r2SCAN+rVV10//rev-vdW-DF2 run on solid Ba(C5Me5)2(C4H13N3) (C4H13N3 has SMILES NCCNCCN), molecular crystal, space group C2/c, 4 formula units per primitive cell, an ordered model of a disordered crystal (remark: the same calculation in rev-vdW-DF2 missed its lab check on differences between like compounds) finished: sublimation energy at 0 K without ZPE = 185.8 kJ/mol, Δ_subH at 298 K (approximated by static Δ_subE − 2RT) = 180.9 kJ/mol
r2SCAN+rVV10//rev-vdW-DF2 run on the sublimation In2(NMe2)4(Me)2(s) → In2(NMe2)4(Me)2(g), molecular crystal, space group P21/c, 4 formula units per primitive cell, hypothetical packing copied from the Ga analogue, an ordered model of a disordered crystal (remark: the same calculation in rev-vdW-DF2 missed its lab check on differences between like compounds; the real compound may be bridged, and far less volatile) finished: sublimation energy at 0 K without ZPE = 122.4 kJ/mol, Δ_subH at 298 K (approximated by static Δ_subE − 2RT) = 117.4 kJ/mol
r2SCAN-D4//rev-vdW-DF2 run on solid Zn(C9H7N2)2 (C9H7N2 has SMILES c1ccc(-c2ccc[n-]2)nc1), molecular crystal, space group P41212, 4 formula units per primitive cell (remark: the same calculation in rev-vdW-DF2 missed its lab check on differences between like compounds) finished: sublimation energy at 0 K without ZPE = 146.8 kJ/mol, Δ_subH at 298 K (approximated by static Δ_subE − 2RT) = 141.8 kJ/mol, D4 dispersion correction to the static sublimation energy = 81.9 kJ/mol
rev-vdW-DF2 run on sublimation In3(C2H6Sb)3(Me)6(s) → In3(C2H6Sb)3(Me)6(g) (C2H6Sb has SMILES [CH3][Sb-][CH3]), molecular crystal, space group P21/c, 4 formula units per primitive cell (remark: this method missed its lab check on differences between like compounds; this functional's sublimation energies depend on the pseudopotentials) finished: sublimation energy at 0 K without ZPE = 153.8 kJ/mol, ΔH_sub(298 K) = 149.7 kJ/mol, ΔE (crystal → unrelaxed gas-phase molecules) = 178.3 kJ/mol, negative of the monomer deformation energy in the crystal (−E_def) = -24.5 kJ/mol
rev-vdW-DF2 run on solid Ir(hfac)(C2H4)2, molecular crystal, space group Pnma, 4 formula units per primitive cell, hypothetical packing copied from the Rh analogue (remark: this method missed its lab check on differences between like compounds; this functional's sublimation energies depend on the pseudopotentials) finished: sublimation energy at 0 K without ZPE = 93.4 kJ/mol, Δ_subH at 298 K (approximated by static Δ_subE − 2RT) = 88.4 kJ/mol, ΔE (crystal → unrelaxed gas-phase molecules) = 95.0 kJ/mol, negative of the monomer deformation energy in the crystal (−E_def) = -1.7 kJ/mol
r2SCAN-D4//rev-vdW-DF2 run on sublimation Cu2(C15H28N3)2(s) → Cu2(C15H28N3)2(g) (C15H28N3 has SMILES CN(C)C(=NC1CCCCC1)[N-]C1CCCCC1), molecular crystal, space group P-1, 2 formula units per primitive cell (remark: the same calculation in rev-vdW-DF2 missed its lab check on differences between like compounds) finished: sublimation energy at 0 K without ZPE = 170.5 kJ/mol, Δ_subH at 298 K (approximated by static Δ_subE − 2RT) = 165.6 kJ/mol, D4 dispersion correction to the static sublimation energy = 127.7 kJ/mol
PBE0-D4//rev-vdW-DF2 run on solid Zn(acac)2(py), molecular crystal, space group P21/c, 4 formula units per primitive cell (remark: the same calculation in rev-vdW-DF2 missed its lab check on differences between like compounds) finished: sublimation energy at 0 K without ZPE = 143.1 kJ/mol, Δ_subH at 298 K (approximated by static Δ_subE − 2RT) = 138.2 kJ/mol, D4 dispersion correction to the static sublimation energy = 144.5 kJ/mol
PBE0-D4//rev-vdW-DF2 run on vaporization of solid SnCl2 according to 2 SnCl2(s) → Sn2Cl4(g), chain structure, space group Pnma, 4 formula units per primitive cell (remark: the same calculation in rev-vdW-DF2 missed its lab check on differences between like compounds) finished: sublimation energy at 0 K without ZPE = 166.1 kJ/mol, ΔH_sub(298 K) = 161.7 kJ/mol
rev-vdW-DF2 run on reaction (1/4) Nb4Cl16F4(cr) → NbCl4F(g), molecular crystal, space group P-1, 1 formula unit per primitive cell (remark: this method missed its lab check on differences between like compounds; this functional's sublimation energies depend on the pseudopotentials) finished: sublimation energy at 0 K without ZPE = 91.0 kJ/mol, ΔH_sub(298 K) = 86.5 kJ/mol
r2SCAN-D4//rev-vdW-DF2 run on sublimation In2(C7H8NO)2(Me)4(s) → In2(C7H8NO)2(Me)4(g) (C7H8NO has SMILES CC([O-])c1ccccn1), molecular crystal, space group P2/c, 2 formula units per primitive cell, hypothetical packing copied from the Ga analogue (remark: the same calculation in rev-vdW-DF2 missed its lab check on differences between like compounds) finished: sublimation energy at 0 K without ZPE = 151.7 kJ/mol, Δ_subH at 298 K (approximated by static Δ_subE − 2RT) = 146.7 kJ/mol, D4 dispersion correction to the static sublimation energy = 94.3 kJ/mol
PBE0-D4//rev-vdW-DF2 run on solid Zn(tmeda)(OAc)2, molecular crystal, space group C2/c, 2 formula units per primitive cell (remark: the same calculation in rev-vdW-DF2 missed its lab check on differences between like compounds; the molecule's bonding changes as it leaves the crystal) finished: sublimation energy at 0 K without ZPE = 121.0 kJ/mol, Δ_subH at 298 K (approximated by static Δ_subE − 2RT) = 116.1 kJ/mol, D4 dispersion correction to the static sublimation energy = 103.2 kJ/mol
r2SCAN+rVV10//rev-vdW-DF2 run on sublimation 1/2 Al2(C7H13N2)2(Me)4(s) → AlC9H19N2(g) (C7H13N2 has SMILES CC(C)[N-]C1=NCCC1), molecular crystal, space group P21/c, 2 formula units per primitive cell (remark: the same calculation in rev-vdW-DF2 missed its lab check on differences between like compounds) finished: sublimation energy at 0 K without ZPE = 134.1 kJ/mol, ΔH_sub(298 K) = 127.0 kJ/mol
PBE0-D4//rev-vdW-DF2 run on sublimation Rh2(C8H10F3N2)4(s) → Rh2(C8H10F3N2)4(g) (C8H10F3N2 has SMILES CC(C)(C)c1cc(C(F)(F)F)[n-]n1), molecular crystal, space group I41/a, 2 formula units per primitive cell, an ordered model of a disordered crystal (remark: the same calculation in rev-vdW-DF2 missed its lab check on differences between like compounds) finished: sublimation energy at 0 K without ZPE = 154.7 kJ/mol, Δ_subH at 298 K (approximated by static Δ_subE − 2RT) = 149.8 kJ/mol, D4 dispersion correction to the static sublimation energy = 177.0 kJ/mol
r2SCAN-D4//rev-vdW-DF2 run on sublimation 1/2 Y2(C5H4Me)4(OiPr)2(s) → YC15H21O(g), molecular crystal, space group P21/c, 2 formula units per primitive cell (remark: the same calculation in rev-vdW-DF2 missed its lab check on differences between like compounds) finished: sublimation energy at 0 K without ZPE = 189.1 kJ/mol, Δ_subH at 298 K (approximated by static Δ_subE − 2RT) = 184.1 kJ/mol
r2SCAN+rVV10//rev-vdW-DF2 run on reaction (1/2) Nb2Cl10(cr) → NbCl5(g), molecular crystal, space group C2/m, 3 formula units per primitive cell (remark: the same calculation in rev-vdW-DF2 missed its lab check on differences between like compounds) finished: sublimation energy at 0 K without ZPE = 88.5 kJ/mol, ΔH_sub(298 K) = 83.6 kJ/mol
rev-vdW-DF2 run on solid Rh(hfac)(C2H4)2, molecular crystal, space group Pnma, 4 formula units per primitive cell (remark: this method missed its lab check on differences between like compounds; this functional's sublimation energies depend on the pseudopotentials) finished: sublimation energy at 0 K without ZPE = 91.1 kJ/mol, ΔH_sub(298 K) = 85.6 kJ/mol, ΔE (crystal → unrelaxed gas-phase molecules) = 92.3 kJ/mol, negative of the monomer deformation energy in the crystal (−E_def) = -1.2 kJ/mol
PBE0-D4//rev-vdW-DF2 run on solid Co2Sn2(Me)6(C2)(CO)6 (C2 has SMILES [C-]#[C-]), molecular crystal, space group P-1, 2 formula units per primitive cell (remark: the same calculation in rev-vdW-DF2 missed its lab check on differences between like compounds) finished: sublimation energy at 0 K without ZPE = 114.9 kJ/mol, Δ_subH at 298 K (approximated by static Δ_subE − 2RT) = 110.0 kJ/mol, D4 dispersion correction to the static sublimation energy = 132.5 kJ/mol
r2SCAN+rVV10//rev-vdW-DF2 run on the sublimation 1/2 Al2(C4H10NO)2(Me)4(s) → AlC6H16NO(g) (C4H10NO has SMILES CNCCC[O-]), molecular crystal, space group P21/c, 2 formula units per primitive cell (remark: the same calculation in rev-vdW-DF2 missed its lab check on differences between like compounds) finished: sublimation energy at 0 K without ZPE = 132.6 kJ/mol, ΔH_sub(298 K) = 126.1 kJ/mol
PBE0-D4//rev-vdW-DF2 run on the sublimation 1/2 Al2(C6H9F3NO)2(Me)4(s) → AlC8F3H15NO(g) (C6H9F3NO has SMILES CC(C)(C)N=C([O-])C(F)(F)F), molecular crystal, space group P21/c, 2 formula units per primitive cell, an ordered model of a disordered crystal (remark: the same calculation in rev-vdW-DF2 missed its lab check on differences between like compounds) finished: sublimation energy at 0 K without ZPE = 84.5 kJ/mol, Δ_subH at 298 K (approximated by static Δ_subE − 2RT) = 79.5 kJ/mol
PBE0-D4//rev-vdW-DF2 run on solid Mg(C13H25N2)2 (C13H25N2 has SMILES CC(=CC(C)=NC(C)(C)C)[N-]C(C)(C)C), molecular crystal, space group P21/c, 4 formula units per primitive cell (remark: the same calculation in rev-vdW-DF2 missed its lab check on differences between like compounds) finished: sublimation energy at 0 K without ZPE = 121.2 kJ/mol, Δ_subH at 298 K (approximated by static Δ_subE − 2RT) = 116.2 kJ/mol, D4 dispersion correction to the static sublimation energy = 143.1 kJ/mol
r2SCAN+rVV10//rev-vdW-DF2 run on solid Ti(C9H13)(C5H5)Cl2 (C9H13 has SMILES CCCCc1ccc[cH-]1), molecular crystal, space group Pna21, 4 formula units per primitive cell, hypothetical packing copied from the Zr analogue (remark: the same calculation in rev-vdW-DF2 missed its lab check on differences between like compounds) finished: sublimation energy at 0 K without ZPE = 137.1 kJ/mol, Δ_subH at 298 K (approximated by static Δ_subE − 2RT) = 132.1 kJ/mol
rev-vdW-DF2 run on solid C2H8GeO (SMILES CO[CH2][GeH3]), molecular crystal, space group Pna21, 8 formula units per primitive cell, hypothetical packing copied from the Si analogue (remark: this method missed its lab check on differences between like compounds; this functional's sublimation energies depend on the pseudopotentials) finished: sublimation energy at 0 K without ZPE = 46.4 kJ/mol, Δ_subH at 298 K (approximated by static Δ_subE − 2RT) = 41.4 kJ/mol, ΔE (crystal → unrelaxed gas-phase molecules) = 47.1 kJ/mol, negative of the monomer deformation energy in the crystal (−E_def) = -0.8 kJ/mol
PBE0-D4//rev-vdW-DF2 run on solid Nb(NMe2)4Cl, molecular crystal, space group P21/c, 4 formula units per primitive cell, hypothetical packing copied from the Ta analogue (remark: the same calculation in rev-vdW-DF2 missed its lab check on differences between like compounds) finished: sublimation energy at 0 K without ZPE = 87.7 kJ/mol, Δ_subH at 298 K (approximated by static Δ_subE − 2RT) = 82.8 kJ/mol, D4 dispersion correction to the static sublimation energy = 89.0 kJ/mol
rev-vdW-DF2 run on solid Ni(C7H14NS2)2 (C7H14NS2 has SMILES CCCCN(CC)C(=S)[S-]), molecular crystal, space group P21/c, 2 formula units per primitive cell (remark: this method missed its lab check on differences between like compounds; this functional's sublimation energies depend on the pseudopotentials) finished: sublimation energy at 0 K without ZPE = 193.8 kJ/mol, ΔH_sub(298 K) = 190.6 kJ/mol, ΔE (crystal → unrelaxed gas-phase molecules) = 197.6 kJ/mol, negative of the monomer deformation energy in the crystal (−E_def) = -3.8 kJ/mol
rev-vdW-DF2 run on sublimation Ga2(C2H6NO)2(Me)4(s) → Ga2(C2H6NO)2(Me)4(g) (C2H6NO has SMILES CN(C)[O-]), molecular crystal, space group P21/c, 2 formula units per primitive cell (remark: this method missed its lab check on differences between like compounds; this functional's sublimation energies depend on the pseudopotentials) finished: sublimation energy at 0 K without ZPE = 104.4 kJ/mol, ΔH_sub(298 K) = 99.3 kJ/mol, ΔE (crystal → unrelaxed gas-phase molecules) = 108.8 kJ/mol, negative of the monomer deformation energy in the crystal (−E_def) = -4.4 kJ/mol
r2SCAN-D4//rev-vdW-DF2 run on solid Ru(C12H27P)2(C3H5O3)2(CO)2 (C12H27P has SMILES CCCCP(CCCC)CCCC, C3H5O3 has SMILES COCC(=O)[O-]), molecular crystal, space group C2/c, 2 formula units per primitive cell (remark: the same calculation in rev-vdW-DF2 missed its lab check on differences between like compounds) finished: sublimation energy at 0 K without ZPE = 199.5 kJ/mol, Δ_subH at 298 K (approximated by static Δ_subE − 2RT) = 194.5 kJ/mol, D4 dispersion correction to the static sublimation energy = 126.2 kJ/mol
r2SCAN+rVV10//rev-vdW-DF2 run on solid Zr(acac)3(OiPr), molecular crystal, space group Pna21, 4 formula units per primitive cell (remark: the same calculation in rev-vdW-DF2 missed its lab check on differences between like compounds) finished: sublimation energy at 0 K without ZPE = 160.6 kJ/mol, Δ_subH at 298 K (approximated by static Δ_subE − 2RT) = 155.7 kJ/mol
r2SCAN-D4//rev-vdW-DF2 run on solid Rh(C13H19)(cod) (C13H19 has SMILES C=C(C)[CH-]C1=CCC2CC1C2(C)C), molecular crystal, space group P21, 4 formula units per primitive cell, hypothetical packing copied from the Ir analogue (remark: the same calculation in rev-vdW-DF2 missed its lab check on differences between like compounds) finished: sublimation energy at 0 K without ZPE = 107.9 kJ/mol, Δ_subH at 298 K (approximated by static Δ_subE − 2RT) = 103.0 kJ/mol, D4 dispersion correction to the static sublimation energy = 81.3 kJ/mol
r2SCAN+rVV10//rev-vdW-DF2 run on sublimation Zn2(C10H14NO)2(Et)2(s) → Zn2(C10H14NO)2(Et)2(g) (C10H14NO has SMILES Cc1cccc(CC(C)(C)[O-])n1), molecular crystal, space group P1, 1 formula unit per primitive cell (remark: the same calculation in rev-vdW-DF2 missed its lab check on differences between like compounds) finished: sublimation energy at 0 K without ZPE = 175.6 kJ/mol, Δ_subH at 298 K (approximated by static Δ_subE − 2RT) = 170.6 kJ/mol
rev-vdW-DF2 run on solid Zn(C8H14NO2)2 (C8H14NO2 has SMILES CCCN=C(C)C=C([O-])OC), molecular crystal, space group P-1, 2 formula units per primitive cell (remark: this method missed its lab check on differences between like compounds; this functional's sublimation energies depend on the pseudopotentials) finished: sublimation energy at 0 K without ZPE = 147.3 kJ/mol, ΔH_sub(298 K) = 143.5 kJ/mol, ΔE (crystal → unrelaxed gas-phase molecules) = 159.0 kJ/mol, negative of the monomer deformation energy in the crystal (−E_def) = -11.7 kJ/mol
rev-vdW-DF2 run on sublimation 1/2 Zn2(C10H24N3O)2(Et)2(s) → ZnC12H29N3O(g) (C10H24N3O has SMILES CN(C)CC([O-])(CN(C)C)CN(C)C), molecular crystal, space group P-1, 1 formula unit per primitive cell (remark: this method missed its lab check on differences between like compounds; this functional's sublimation energies depend on the pseudopotentials) finished: sublimation energy at 0 K without ZPE = 131.7 kJ/mol, ΔH_sub(298 K) = 127.5 kJ/mol
rev-vdW-DF2 run on solid Hf(C7H7)(C5H4Me) (C7H7 has SMILES C1=CC=C[CH-]C=C1), molecular crystal, space group P21/c, 4 formula units per primitive cell, hypothetical packing copied from the Zr analogue (remark: this method missed its lab check on differences between like compounds; this functional's sublimation energies depend on the pseudopotentials) finished: sublimation energy at 0 K without ZPE = 108.5 kJ/mol, Δ_subH at 298 K (approximated by static Δ_subE − 2RT) = 103.6 kJ/mol, ΔE (crystal → unrelaxed gas-phase molecules) = 110.3 kJ/mol, negative of the monomer deformation energy in the crystal (−E_def) = -1.7 kJ/mol